| Compound | Space group | Functional | Remark | Result |
|---|---|---|---|---|
| monoclinic ordered MoSe$_{1.5}$Te$_{0.5}$ | Pm, No. 6 | rVV10 | - | volume per atom 23.1 A^3/atom |
| rhombohedral Ru$_{2}$Ag$_{2}$Co | R3m, No. 160 | PBEsol | - | total magnetic moment per atom 0.28 μB/atom |
| trigonal Na$_{3}$LaAs$_{2}$ | P$\bar{3}$m1, No. 164 | PBEsol | doubtful | CBM effective mass 0.61 m_0 |
| cubic TaCoNiPt | F$\bar{4}$3m, No. 216 | HSE06 | - | volume per atom 13.1 A^3/atom |
| CdHfPd2 | Fm-3m | HSE06 | - | elastic stiffness c44 66.60 GPa; ν$_{VRH}$ 0.371; isotropic aggregate V$_{P}$ 4.111 km/s; transverse wave speed c$_{T}$ in a polycrystalline solid 1.860 km/s; elastic-constant Debye temperature T$_{D}$ 240.8 K |
| rosiaite (lead metaantimonate) | - | r2SCAN | - | CBM effective mass 0.41 m_0 |
| orthorhombic ordered Cs$_{0.75}$Na$_{0.25}$S | Immm, No. 71 | SevenNet-l3i5 (machine-learned potential) | - | volume per atom 36.9 A^3/atom |
| triclinic ordered CuScSeTe$_{0.5}$S$_{0.5}$ | P1, No. 1 | PET-OMAD-S (machine-learned potential) | without LO-TO splitting | highest-frequency Γ mode without LO–TO splitting 305 cm⁻¹ |